{"formula": "tetragonal rubidium lithium oxide RbLiO", "sg": "P4/nmm, no. 129", "xc": "optB86b-vdW", "net magnetic moment μ [μB/atom]": 0.00}
{"formula": "cubic TaICl", "sg": "F4̄3m, no. 216", "xc": "HSE06+D3", "net magnetic moment μ [μB/atom]": 0.00}
{"formula": "Y2Ru", "sg": "I4/mcm", "xc": "GGA-PBE", "net magnetic moment μ [μB/atom]": 0.00}
{"formula": "tetragonal Cs₂BiCl₄F", "sg": "P4/mmm, no. 123", "xc": "r2SCAN+rVV10", "net magnetic moment μ [μB/atom]": 0.00}
{"formula": "tetragonal barium calcium antimonide BaCaSb", "sg": "I4/mmm, no. 139", "xc": "GGA-PBE", "net magnetic moment μ [μB/atom]": 0.00}
{"formula": "trigonal lithium zinc sulfide Li₂ZnS₂", "sg": "P3m1, no. 156", "xc": "r2SCAN+rVV10", "net magnetic moment μ [μB/atom]": 0.00}
{"formula": "rhombohedral tantalum niobium mercury carbide Ta₈Nb₂Hg₄C₅", "sg": "R3̄m, no. 166", "xc": "r²SCAN", "net magnetic moment μ [μB/atom]": 0.00}
{"formula": "antiperovskite Na₃OI", "xc": "r2SCAN+rVV10", "net magnetic moment μ [μB/atom]": 0.00}
{"formula": "orthorhombic cesium lutetium arsenide Cs₃LuAs₂", "sg": "Ibam, no. 72", "xc": "r²SCAN", "net magnetic moment μ [μB/atom]": 0.00}
{"formula": "PaSiSe", "sg": "P4/nmm", "xc": "r²SCAN", "remark": "the magnetic order is undecided", "net magnetic moment μ [μB/atom]": 0.00}
{"formula": "GaS", "sg": "R3m", "xc": "HSE06+D3", "net magnetic moment μ [μB/atom]": 0.00}
{"formula": "Ta2Se3", "sg": "R3m", "xc": "r2SCAN+rVV10", "net magnetic moment μ [μB/atom]": 0.00}
{"formula": "tetragonal zirconium nitride fluoride", "sg": "P4/nmm, no. 129", "xc": "HSE06+D3", "net magnetic moment μ [μB/atom]": 0.00}
{"formula": "orthorhombic Hg(NO₃)₂", "sg": "Ccce, no. 68", "xc": "r2SCAN+rVV10", "net magnetic moment μ [μB/atom]": 0.00}
{"formula": "tetragonal lithium zinc thiophosphate", "sg": "I4̄, no. 82", "xc": "r2SCAN+rVV10", "net magnetic moment μ [μB/atom]": 0.00}
{"formula": "La2Au", "sg": "Pnma", "xc": "r²SCAN", "net magnetic moment μ [μB/atom]": 0.00}